First-principles data

Tl2(OH)Cl (P21/m, No. 11) / r2SCAN+rVV10 / CBM effective mass 0.35 m_0
C14H12Cl2Te2 (C2/c, No. 15) / r2SCAN+rVV10 / 2p orbital population per C atom (occupied states) 3.1 / 1s orbital population per H atom (occupied states) 0.7 / DOS-weighted average of E − E_VBM over occupied H 1s states -5.98 eV / 5s orbital population per Te atom (occupied states) 1.8 / DOS-weighted average of E − E_VBM over occupied Te 5s states -10.22 eV / 5p orbital population per Te atom (occupied states) 4.0
Rb2SrP2O6 (C2/m, No. 12) / r2SCAN / mean atomic volume 16.8 Å³/atom
NaTl3U2Te6 (C2/m, No. 12) / r2SCAN+rVV10 / Tl-6s N(E_F) per eV per Tl atom 0.003 / Tl-6p N(E_F) per eV per Tl atom 0.013 / U-6d N(E_F) per eV per U atom 0.064 / U-5f N(E_F) per eV per U atom 0.83 / Te-5s N(E_F) per eV per Te atom 0.003 / Te-5p N(E_F) per eV per Te atom 0.049